DFT results

CdMg₂Se₄Zn (Cm), biaxial ε∥ = +0.8%, (001) plane | DD-r2SCANH | computed smallest direct gap: 3.233 eV
BaH₄Pt (Immm) | DD-PBE0 | computed smallest direct gap: 3.597 eV